Computed values

Crystal & Space group & Case & Theory & Mean distance to the nearest neighbour [Å] & Shortest distance from Al to its first shell of neighbours [Å] & Longest distance from Al to its first shell of neighbours [Å] \\
\hline
TbAl4 & Imma & -3% biaxial strain in the (001) plane, other dimensions held & DFT (PBEsol) & 2.709 & 2.561 & 3.088 \\